Simulation summary

[MACE-MPA-0 (machine-learned potential)] CoPt5Cu6 [P-62m]: transverse elastic wave velocity in the polycrystal = 2.113 km s⁻¹, Debye temperature ΘD from the average sound velocity = 295.9 K
[SevenNet-l3i5 (machine-learned potential)] hexagonal ZrNbAs₂ [P6₃mc]: lowest ω_opt(Γ) (< 0 if imaginary) = 74.82 cm⁻¹
[PBEsol] cubic Ti₆PtAl [Pm3̄]: near-Fermi-level density of states (DOS, window half-width ≈ 0.2 eV) = 1.433 states/eV per atom, Hill-averaged shear modulus GH = 48.56 GPa, Hill Young's modulus EH = 130.7 GPa, stiffness matrix element C11 = 224.4 GPa, stiffness matrix element C12 = 99.07 GPa, stiffness matrix element C44 = 40.92 GPa
[HISS] D022 VAl₃: mean atomic volume = 14.2 Å³ per atom
[HSE06] rhombohedral ZnS [R3m], using the ZnSe cell parameters: theoretical electronic band gap = 2.71 eV [experiment: unstrained ZnS (sphalerite, F-43m): band gap = 3.6 eV (at Γ)]
[SG4] β-PtO2 [Pnnm], -1.5% uniaxial strain along [001]: theoretical smallest direct gap = 0.915 eV
[HSE06] orthorhombic YAgNi [Imma] (remark: doubtful: it relaxed to a cell whose proportions differ from the given one's by over 8%): mean atomic volume = 18.6 Å³ per atom
[vdW-DF3-opt2] triclinic KAgCdSeS [P1̄] (remark: doubtful: it includes the strain energy of another functional's geometry): formation energy referenced to the P2/c phases of KAgCdSe₂ and KAgCdS₂ = -0.338 meV per atom
[PBEsol] orthorhombic Ag₃NbSe₂Te₂ [Cmm2]: mean atomic volume = 29.5 Å³ per atom
[HSE06] Ru2C [Pnnm] (remark: without LO-TO splitting): maximum zone-center phonon frequency (no LO-TO splitting) = 632 cm⁻¹
[HISS] monoclinic Si₆CSn₂Ge₃ [C2], +1.6% equibiaxial strain in (001): theoretical smallest direct gap = 0.743 eV, E_strained − E_unstrained = 6.451 meV per atom, ⟨σ∥⟩ (tension positive) = 3.120 GPa
[r2SCAN+rVV10] BaTaO3 [Cmmm], on the lattice of SrTaO3: near-Fermi-level density of states (DOS, window half-width ≈ 0.4 eV) = 0.216 states/eV per atom
[HSEsol] tetragonal Sr₃AsClBr₂ [P4/mmm]: effective mass of electrons = 0.38 m_0
[PBEsol] rhombohedral GeSi₇C₂ [R3m], under biaxial strain of -3% in the (0001) plane, other dimensions fixed: near-Fermi-level density of states (DOS, window half-width ≈ 0.2 eV) = 0.168 states/eV per atom, E_strained − E_unstrained = 20.21 meV per atom, ⟨σ∥⟩ (tension positive) = -6.836 GPa
[DD-r2SCANH] rhombohedral HfS₂ [R3̄m], external pressure of 1 GPa: theoretical electronic band gap = 1.86 eV [experiment: HfS2 (C6) at ambient pressure: band gap = 1.96 eV (indirect)]
[PBEsol+D3(BJ)] rhombohedral Ga₃Al₂P₄Sb [R3m] (remark: doubtful: it includes the strain energy of another functional's geometry): heat of formation = -0.31 eV atom⁻¹